| crystal | symmetry | case | functional | remark | result | observed |
|---|---|---|---|---|---|---|
| InGaAlAs3(11-20) slab | P3m1 | slab thickness = 10.4 Å | GGA-PBE | - | VBM depth below vacuum 5.03 eV | - |
| LaYH6O6 | P-6 | - | r²SCAN | - | a 6.414 Å; lattice parameter c 3.674 Å | - |
| Ba2CdAs2(1 0 0) slab | Cmc21 | slab thickness = 6.8 Å | GGA-PBEsol | - | avg. NN distance rNN 2.838 Å; film thickness (nucleus to nucleus) 6.090 Å; shortest nearest-neighbor distance 2.538 Å | - |
| ordered Sn0.9Si0.1 | Cm | neutral tin vacancy (site 5 of 9), supercell of 30 atoms | DFT-LDA | - | density of states within about 0.4 eV of the Fermi energy 0.307 states/eV per atom | - |
| HfNb3S8 | - | free-standing 2D crystal | GGA-PBE | - | avg. NN distance rNN 2.493 Å; z_max − z_min of the atomic positions 3.172 Å; a 6.778 Å; mean bond length at the Hf site for 6-fold coordination 2.548 Å; mean bond length at the Nb site for 6-fold coordination 2.494 Å | - |
| CsSrCl3 | Cmcm | - | PBE+D3 | - | average electron effective mass 0.43 m0 | - |
| GaS | R-3m | free-standing 2D crystal, 1 monolayer | PBEsol+D3 | - | conduction band minimum below the vacuum level 3.67 eV | - |
| TiTaNbAl9 | Cm | - | r²SCAN | - | ρ_calc 4.989 g/cm³; avg. NN distance rNN 2.697 Å; a 13.80 Å; b-axis length 5.412 Å; lattice parameter c 5.061 Å; β (conventional cell) 96.01 degrees | - |
| zincblende GaAs(1 1 0) slab | - | slab thickness = 10.0 Å | HSE | - | conduction band minimum below the vacuum level 3.96 eV | electron affinity 4.07 eV (single crystal, (110) face, photoelectric threshold minus gap) |
| AgCl | R-3m | Cd substituting for Ag, under +2.4% of biaxial strain in the (111) plane, 25% Cd | GGA-PBEsol | - | a 3.942 Å; lattice parameter c 9.522 Å; average of the 6 shortest interatomic distances from the doping site 2.775 Å; relative change in volume per atom 5.349 % | - |
| CuPt-ordered Ga0.5Al0.5As | - | - | BLYP | - | calculated direct band gap 0.872 eV | - |
| rocksalt HfC(1 1 0) slab | Fm-3m | slab thickness = 8.1 Å | DFT-LDA | - | specific surface energy 4.10 J m-2 | HfC (phase not stated): mean surface energy 1.825 J/m² (1773 K, multiphase equilibrium) |
| LuScO2Br2 | P4mm | free-standing 2D crystal, 2 layers thick | MACE-MPA-0+D3(BJ) (machine-learned potential) | - | energy of cleavage 0.37 J m-2 | - |
| BeFeCo2 | Fm-3m | - | rev-vdW-DF2 | - | maximum local spin moment 2.393 μ_B | - |
| Li2MnFeO4 | Pmm2 | magnesium on the lithium site (site 2 of 2), 25% Mg doping | DFT-LDA | - | density of states within about 0.4 eV of the Fermi energy 0.448 states/eV per atom; spin polarization ratio near the Fermi energy -45.01 %; total spin magnetic moment of the cell 14.6 μ_B; maximum local spin moment 3.629 μ_B | - |
| Na3Cl2I | P-3m1 | - | HSE | - | calculated largest eigenvalue gap in the neighborhood of the Fermi level 4.020 eV; calculated energy of the lowest unoccupied state relative to the highest occupied state 4.020 eV | - |
| ordered Sn0.25Si0.25Ge0.5 | Pmm2 | phosphorus on the silicon site, 25% P doping | GGA-PBEsol | - | a 4.178 Å; b-axis length 4.108 Å; lattice parameter c 5.815 Å; average of the 4 shortest interatomic distances from the doping site 2.542 Å; relative change in volume per atom 0.337 % | - |
| CoCuGe2(1 0 0) slab | Pmn21 | slab thickness = 7.0 Å | r²SCAN | - | E_vac − EF 4.62 eV | - |
| CaCu5-type LaCu5 | P6/mmm | - | GGA-PBEsol | - | ρ_calc 8.261 g/cm³; avg. NN distance rNN 2.584 Å; a 5.105 Å; lattice parameter c 4.067 Å; mean bond length at the Cu site for 6-fold coordination 2.520 Å | a = 5.17, c = 4.12 Å (Zn5Ca type) |
| NbSnS3Se | Cm | free-standing 2D crystal, 1 monolayer | PET-OMat-S (machine-learned potential) | doubtful: it includes the strain energy of another functional's geometry | formation energy -0.61 eV per atom | - |
| Al2AsSb | P3m1 | (11-20) surface, 8.4 Å film | HSE06@PBE | - | VBM depth below vacuum 5.44 eV | - |
| Li3Zn | Fm-3m | arsenic on the zinc site, 1 of 8 replaced | optB88-vdW | - | ΔE_sub -2.29 eV | - |
| B3As2N | Cmc21 | - | GGA-PBEsol | - | ρ_calc 5.161 g/cm³; avg. NN distance rNN 1.743 Å; a 9.310 Å; b-axis length 5.336 Å; lattice parameter c 5.084 Å; mean bond length at the As site for 4-fold coordination 2.071 Å | - |
| BAlN2 | Pmn21 | (100) surface, 12.7 Å film | PBE0@PBE | - | calculated Eg 4.67 eV | - |